DFT results

| compound | case | method | remark | result |
|---|---|---|---|---|
| MoO2Br2* + Al* → MoO2Br* + AlBr* on Mo(110) | - | harmonic transition-state theory on RPBE//rev-vdW-DF2 | close to its periodic image, so may depend on the cell's size | log10 of the forward rate constant in s⁻¹ at 200 °C, per site at unit coverages 2.5; log10 of the forward rate constant in s⁻¹ at 300 °C, per site at unit coverages 4.3; log10 of the forward rate constant in s⁻¹ at 400 °C, per site at unit coverages 5.6; log10 of the reverse rate constant in s⁻¹ at 300 °C, per site at unit coverages 1.9 |
| bond scission of adsorbed CH3CNHCH2 that gives CH3CNHCH* and H* on iridium (111) | - | harmonic transition-state theory on r2SCAN+rVV10//rev-vdW-DF2 | the same calculation in rev-vdW-DF2 missed its lab check on barriers | log10 of the forward rate constant in s⁻¹ at 200 °C 9.2; log10 of the forward rate constant in s⁻¹ at 300 °C 9.9; log10 of the forward rate constant in s⁻¹ at 400 °C 10.3; log10 of the reverse rate constant in s⁻¹ at 300 °C, per site at unit coverages 6.6 |
| surface reaction cyclo[CCCHCHCHCH](a) → CCHCHCHCHC(a) on the Ru(10-15) facet | - | harmonic transition-state theory on r2SCAN+rVV10//rev-vdW-DF2 | the same calculation in rev-vdW-DF2 missed its lab check on barriers | log10 of the forward rate constant in s⁻¹ at 200 °C 8.3; log10 of the forward rate constant in s⁻¹ at 300 °C 9.2; log10 of the forward rate constant in s⁻¹ at 400 °C 9.9; log10(k_rev/s⁻¹) at 300 °C 1.8 |
| H loss from CH3CH2CH2CH3* to give CH3CH2CH2CH2* and H* on the Si-terminated (10-11) facet of hexagonal-phase MoSi2 | - | harmonic transition-state theory on RPBE//rev-vdW-DF2 | the reactant is unbound in this method, so this means little | log10 of the forward rate constant in s⁻¹ at 200 °C -5.0; log10 of the forward rate constant in s⁻¹ at 300 °C -2.1; log10 of the forward rate constant in s⁻¹ at 400 °C 0.0 |
| the reaction cyclo[CH(SiI)CHCHCHCH]* → cyclo[CH(Si)CHCHCHCH]* + I* on Si-terminated TaSi2(10-12) | - | harmonic transition-state theory on RPBE//rev-vdW-DF2 | the barrier may be too low, as DFT didn't follow the whole path | log10 of the forward rate constant in s⁻¹ at 200 °C 9.3; log10 of the forward rate constant in s⁻¹ at 300 °C 9.8; log10 of the forward rate constant in s⁻¹ at 400 °C 10.2 |
| cyclo[CCHCHCHCH]* → cyclo[CCCHCHCH]* + H* on Rh(211) | - | harmonic transition-state theory on optB88-vdW//rev-vdW-DF2 | the same calculation in rev-vdW-DF2 missed its lab check on barriers | log10 of the forward rate constant in s⁻¹ at 200 °C 4.8; log10 of the forward rate constant in s⁻¹ at 300 °C 6.2; log10 of the forward rate constant in s⁻¹ at 400 °C 7.3; log10 of the reverse rate constant in s⁻¹ at 300 °C, per site at unit coverages 7.6 |
| splitting of surface-bound COOH into surface-bound CO and OH on the nitrogen-terminated (10-11) face of the epsilon phase of TaN | - | harmonic transition-state theory on optB88-vdW//rev-vdW-DF2 | the same calculation in rev-vdW-DF2 missed its lab check on barriers | log10 of the forward rate constant in s⁻¹ at 200 °C 7.4; log10 of the forward rate constant in s⁻¹ at 300 °C 8.5; log10 of the forward rate constant in s⁻¹ at 400 °C 9.2; log10 of the reverse rate constant in s⁻¹ at 300 °C, per site at unit coverages -1.0 |
| the reaction Ru(dmbd)(CO)2* → Ru(CO)2* + dmbd* on Al-terminated RuAl(100) | dmbd: 2,3-dimethylbutadiene | harmonic transition-state theory on optB88-vdW//rev-vdW-DF2 | the same calculation in rev-vdW-DF2 missed its lab check on barriers; the saddle is mainly another motion than the bond's breaking | log10 of the forward rate constant in s⁻¹ at 200 °C 5.4; log10 of the forward rate constant in s⁻¹ at 300 °C 6.7; log10 of the forward rate constant in s⁻¹ at 400 °C 7.5; log10 of the reverse rate constant in s⁻¹ at 300 °C, per site at unit coverages -1.2 |